{"formula": "w-AlN", "case": "complex formed by a gallium substitutional on aluminum and a lithium substitutional on aluminum (Ga_Al–Li_Al), charge +1, spin 3/2, about Cs symmetry, nucleus: Al with 4 N at 1.87 to 1.89 Å, 1.89 Å from the atom with the most spin, mean of 2 alike", "xc": "HSE", "remark": "the isotropic part lacks core polarization", "isotropic ²⁷Al hyperfine coupling a [MHz]": -8.76, "axial ²⁷Al hyperfine coupling b (A∥ = a + 2b) [MHz]": 0.39}
{"formula": "gaseous In(vinyl)", "case": "name: vinylindium", "xc": "G0W0@ωB97X-D3(BJ)//ωB97X-D3(BJ)", "remark": "not checked against measurements", "binding energy of occupied level 2 (counted from the highest, with levels of like energy grouped) [eV]": 9.9, "binding energy of occupied level 3 (counted from the highest, with levels of like energy grouped) [eV]": 11.7, "binding energy of occupied level 4 (counted from the highest, with levels of like energy grouped) [eV]": 13.5, "binding energy of occupied level 5 (counted from the highest, with levels of like energy grouped) [eV]": 15.3, "binding energy of occupied level 6 (counted from the highest, with levels of like energy grouped) [eV]": 18.3, "binding energy of occupied level 7 (counted from the highest, with levels of like energy grouped) [eV]": 23.5}
{"formula": "intermediate in the aqueous cleavage of the Si-O bond of Si(CH3)F2-OSiH3 (a cluster model of a low-k organosilicate) by water", "case": "3 further explicit waters, in pure water, associative path; at this point: adduct", "xc": "B3LYP-D4/C-PCM", "Si-O distance (bond to the leaving group) [Å]": 1.650}
{"formula": "molybdenite (MoS2)", "sg": "P6_3/mmc", "case": "complex formed by a nitrogen substitutional on sulfur and a rhenium substitutional on molybdenum (N_S–Re_Mo), 2H polytype, at the measured lattice, charge 0, atom: Re with 1 N at 2.02 Å and 5 S at 2.39 to 2.40 Å, part of the defect", "xc": "PBEsol ΔSCF on r2SCAN geometries", "remark": "such values missed their lab check, which had only other elements; the frozen core may make Re's shifts too large", "core-level Re 4f binding-energy shift (relative to Re on Mo's site at charge +1) [eV]": -0.34}
{"formula": "HfN", "sg": "Fm-3m", "case": "chromium diffusion by exchange with a vacancy, on Hf's site, paired with a vacancy of Hf", "xc": "r²SCAN", "remark": "not checked against measurements; activation energies built on it missed their lab check", "migration barrier (in all three dimensions) [eV]": 3.68, "top of the highest hop in which the guest moves (above the lowest guest-vacancy pair) [eV]": 1.71}
{"formula": "tetragonal P42/nmc HfO2 co-doped with Al on 3.12% of cation sites and H on 1.56% of anion sites", "case": "stress-free, one quasi-random Hf31AlO63H cell", "xc": "HSE06 on r2SCAN+rVV10 geometries", "remark": "the same calculation in r2SCAN+rVV10 missed its lab check; the tetragonal cell is distorted, and is tetragonal only on average", "energy relative to the polar Pca21 phase [meV per formula unit]": 48.2}
{"formula": "reaction MoHCp(CO)3* → MoHCp(CO)2* + CO* on Mo(110) precovered with 11.4 O per nm²", "case": "1.75 nm² cell", "xc": "rev-vdW-DF2", "remark": "this method missed its lab check on clean surfaces' barriers; a bond is so stretched that an adsorbate may be little more than its pieces; it may split as it lands; the layer has a lower arrangement that the search missed", "activation barrier from the adsorbed reactant [eV]": 0.47}
{"formula": "LaAlO3 (amorphous)", "case": "reaction La-O + H2 → La-H + H-O of one molecule with one La-O bond, mean over 3 typical bonds", "xc": "r2SCAN on r2SCAN+rVV10 geometries", "remark": "barely checked against measurements; a learned potential made the glass; probably about 0.2 eV too low, to judge by coupled cluster on molecules; the search is unsure in glasses with a metal; at some sites the attacked bond doesn't fully break; at some sites it includes a lasting rearrangement of the glass", "transition-state energy (relative to the free gas and the empty glass) [eV]": 2.02}
{"formula": "charge-compensated La-doped tetragonal HfO2 (P42/nmc) with La on 12.5% of cation sites and vacancies on 3.12% of O sites", "case": "clamped to the polar phase's (001) plane at +2% biaxial strain, in its own lowest orientation, one quasi-random Hf28La4O62 cell", "xc": "r2SCAN+rVV10", "remark": "the tetragonal cell is distorted, and is tetragonal only on average", "volume per cation site [Å³]": 35.45, "mean in-plane stress (positive if tensile) [GPa]": 6.3}
{"formula": "Si-centred dangling bond with C₃ back-bonds near the nitrogen-incorporated SiO2/4H-SiC polar-face interfaces", "case": "0.7 Å into the 4H-SiC from interface 1, the Si face, (0001), of 4H-SiC against nitrided SiO2, total charge +1, reaction: Si-H → bare Si + H on a nearby anion", "xc": "r2SCAN + harmonic transition-state theory", "remark": "one path at one site in one model; only H's modes are counted; no tunnelling; the same calculation in HSE06 missed its lab check", "kinetic isotope effect on the reverse rate, hydrogen over deuterium (at 125 °C)": 5.0, "kinetic isotope effect on the reverse rate, hydrogen over deuterium (at 400 °C)": 2.6}
{"formula": "an Al vacancy near the interface of SiO2 on the polar faces of Al0.25Ga0.75N", "case": "5.8 Å into the Al0.25Ga0.75N from interface 1, the metal face, (0001), of Al0.25Ga0.75N against SiO2, at a site bonded to 4 N", "xc": "HISS", "remark": "one site in one model; the defect moves or rebonds away from this site; not converged with the cell's size; a broken-symmetry spin state; the same calculation in HSE06 missed its lab check", "effective correlation energy U (charge +1) [eV]": 0.19}
{"formula": "H diffusion in bulk Ru", "xc": "r2SCAN+rVV10", "remark": "the same calculation in r2SCAN missed its lab check", "activation energy including any defect formation [eV]": 0.54}